Calculated properties

When Co3Ni (space group Cmmm, no. 65) is calculated with r2SCAN+SOC, the magnetic anisotropy constant K is 0.21 MJ/m³, the E_MCA is 0.014 meV per magnetic atom, the μ₀H_a is 0.30 T, the magnetic hardness parameter κ is 0.30 and the upper bound on (BH)_max is 337 kJ/m³.
We ran r2SCAN+SOC on Ti4FeRu3 (space group Pmmm) and found that its magnetic anisotropy constant K is 0.0090 MJ/m³ and its E_MCA is 0.0063 meV per magnetic atom.
When Y3Co7Zn2 (space group R-3m, no. 166) is calculated with r2SCAN+SOC, the magnetic anisotropy constant K is 0.22 MJ/m³, the E_MCA is 0.036 meV per magnetic atom, the μ₀H_a is 0.98 T, the magnetic hardness parameter κ is 0.92 and the upper bound on (BH)_max is 66 kJ/m³.
We ran r2SCAN+SOC on NiPt3 (space group C2/m) and found that its magnetic anisotropy constant K is 0.90 MJ/m³, its E_MCA is 0.32 meV per magnetic atom, its μ₀H_a is 6.1 T, its magnetic hardness parameter κ is 2.87 and its upper bound on (BH)_max is 27 kJ/m³.
When CrNb3Se6 (space group P6_322, no. 182) is calculated with r2SCAN+SOC, the magnetic anisotropy constant K is -0.43 MJ/m³ and the E_MCA is -0.54 meV per magnetic atom.
We ran r2SCAN+SOC on Co7Ni2 (space group P-31m, no. 162) and found that its magnetic anisotropy constant K is 0.52 MJ/m³, its E_MCA is 0.035 meV per magnetic atom, its μ₀H_a is 0.76 T, its magnetic hardness parameter κ is 0.47 and its upper bound on (BH)_max is 587 kJ/m³.
When Sc2RhPt9 (space group P4/mmm, no. 123) is calculated with r2SCAN+SOC, the magnetic anisotropy constant K is -4.00 MJ/m³ and the E_MCA is -4.6 meV per magnetic atom.
When HfNi5 (space group Cmmm, no. 65) is calculated with r2SCAN+SOC, the magnetic anisotropy constant K is 0.074 MJ/m³ and the E_MCA is 0.0083 meV per magnetic atom.
When CsCl-type CoGa is calculated with r2SCAN+SOC, the magnetic anisotropy constant K is -0.071 MJ/m³ and the E_MCA is -0.010 meV per magnetic atom.
When MnFe4Pd15 (space group P4/mmm, no. 123) is calculated with r2SCAN+SOC, the magnetic anisotropy constant K is 0.029 MJ/m³ and the E_MCA is 0.010 meV per magnetic atom.
When ZrNb3Co8 (space group P3m1) is calculated with r2SCAN+SOC, the magnetic anisotropy constant K is -0.28 MJ/m³ and the E_MCA is -0.035 meV per magnetic atom.
When SrFePdAl5 (space group Imm2, no. 44) is calculated with r2SCAN+SOC, the magnetic anisotropy constant K is 0.0044 MJ/m³ and the E_MCA is 0.0040 meV per magnetic atom.
When Ta2MnRh (space group P4/mmm, no. 123) is calculated with r2SCAN+SOC, the magnetic anisotropy constant K is 1.07 MJ/m³, the E_MCA is 0.42 meV per magnetic atom, the μ₀H_a is 5.6 T, the magnetic hardness parameter κ is 2.40 and the upper bound on (BH)_max is 46 kJ/m³.
When Ni8RhIr2 (space group C2/m) is calculated with r2SCAN+SOC, the magnetic anisotropy constant K is 5.53 MJ/m³, the E_MCA is 0.40 meV per magnetic atom, the μ₀H_a is 18 T, the magnetic hardness parameter κ is 3.36 and the upper bound on (BH)_max is 123 kJ/m³.
We ran r2SCAN+SOC on FePt9Al2 (space group P4/mmm, no. 123) and found that its magnetic anisotropy constant K is 0.75 MJ/m³ and its E_MCA is 0.82 meV per magnetic atom.
When MgFeRuP2 (space group I-4m2) is calculated with r2SCAN+SOC, the magnetic anisotropy constant K is -0.47 MJ/m³ and the E_MCA is -0.21 meV per magnetic atom.
When ScCo2P2 (space group I4/mmm, no. 139) is calculated with r2SCAN+SOC, the magnetic anisotropy constant K is 0.11 MJ/m³ and the E_MCA is 0.022 meV per magnetic atom.
We ran r2SCAN+SOC on Sc5CoRh4 (space group P4/mmm, no. 123) and found that its magnetic anisotropy constant K is -0.015 MJ/m³ and its E_MCA is -0.015 meV per magnetic atom.
We ran r2SCAN+SOC on Ti3V2O9 (space group C2/c, no. 15) and found that its magnetic anisotropy constant K is 0.12 MJ/m³ and its E_MCA is 0.055 meV per magnetic atom.
We ran r2SCAN+SOC on CoNi12Al3 (space group P4/mmm, no. 123) and found that its magnetic anisotropy constant K is 0.34 MJ/m³, its E_MCA is 0.062 meV per magnetic atom, its μ₀H_a is 1.8 T, its magnetic hardness parameter κ is 1.35 and its upper bound on (BH)_max is 47 kJ/m³.
We ran r2SCAN+SOC on Mn2Ge3O8 (space group C2/m, no. 12) and found that its magnetic anisotropy constant K is 0.031 MJ/m³ and its E_MCA is 0.014 meV per magnetic atom.
When Fe3Pt4Ga (space group Pmmm, no. 47) is calculated with r2SCAN+SOC, the magnetic anisotropy constant K is 0.11 MJ/m³ and the E_MCA is 0.026 meV per magnetic atom.
We ran r2SCAN+SOC on CrRuZn (space group I4mm) and found that its magnetic anisotropy constant K is 0.54 MJ/m³.
When Fe2RhAl3 (space group P4/mmm, no. 123) is calculated with r2SCAN+SOC, the magnetic anisotropy constant K is 0.22 MJ/m³ and the E_MCA is 0.054 meV per magnetic atom.